Simulation summary

Eu$_2$MgTaO$_6$ [P2$_1$/c, no. 14] by r²SCAN -> ΔE$_f$ -3.31 eV/atom
Cs$_2$ReO$_2$F$_4$ [C2/m, no. 12] by r²SCAN -> ΔE$_f$ -2.53 eV/atom
PtOCl3 [P2/c] by r2SCAN+rVV10 -> ΔE$_f$ -0.47 eV/atom
Mg$_6$PtAu$_2$ [P$\bar{6}$2m, no. 189] by r²SCAN -> ΔE$_f$ -0.59 eV/atom
Na$_7$Ga$_2$P$_5$ [P2$_1$/m, no. 11] by r²SCAN -> ΔE$_f$ -0.54 eV/atom
V$_3$BO$_6$ [Pnma, no. 62] by r2SCAN+U -> ΔE$_f$ -2.58 eV/atom
VOF$_3$ (vanadium oxytrifluoride) [Pca2$_1$, no. 29] by r2SCAN+rVV10 -> ΔE$_f$ -2.84 eV/atom
Sc2PdGa [Fm-3m] by r²SCAN -> ΔE$_f$ -0.78 eV/atom
BaSr4Cu2N4 [P4/ncc] by r²SCAN -> ΔE$_f$ -0.61 eV/atom
Ti$_4$FeZn [P4/mmm, no. 123] by r²SCAN -> ΔE$_f$ -0.15 eV/atom
Sb(SeO3)F [P21/m] by r2SCAN+rVV10 -> ΔE$_f$ -1.35 eV/atom
RbPuTiCl6 [C2/c] by r2SCAN+U+rVV10 -> ΔE$_f$ -2.18 eV/atom
Sr$_3$Cu$_2$Zn$_4$ [C2/m, no. 12] by r²SCAN -> ΔE$_f$ -0.15 eV/atom
Y$_3$Au$_2$Ga [P4/mmm, no. 123] by r²SCAN -> ΔE$_f$ -0.83 eV/atom
Sr$_4$Cu$_3$Si [Pmm2, no. 25] by r²SCAN -> ΔE$_f$ -0.16 eV/atom
C$_7$H$_{18}$N$_2$ [Cmc2$_1$, no. 36] by r2SCAN+rVV10 -> ΔE$_f$ -0.19 eV/atom